We ran DFT-r2SCAN on an N vacancy near the SiO2/polar-Al0.25Ga0.75N interfaces (0.7 Å into the Al0.25Ga0.75N from interface 2, the N face, (000-1), of Al0.25Ga0.75N against SiO2, at a site bonded to 1 Al + 2 Ga + 1 Si, Fermi level at the VBM of Al0.25Ga0.75N, against N2 molecules) (remark: one site in one model; the defect moves or rebonds away from this site; includes a wider rearrangement of the stack; its rebonding leaves an atom further out short of a bond; not checked against measurements) and found that its formation energy (charge +2) is 0.36 eV.
We ran PBEsol ΔSCF on r2SCAN+rVV10 geometries on a C atom (bonded to 3 H and Al; one of 2 alike) of intact adsorbed AlMe2(OiPr) on bare monoclinic HfO2(001) (coverage 0.95 per nm²) (remark: its lab check passed, but had no case like this; the surface is metastable, as it has a lower form; at best metastable, as a reacted form is lower; a bond of the surface opens) and found that its core-level C 1s binding energy (from the vacuum level of the adsorbate-free surface, calibrated to one measured line) is 288.61 eV.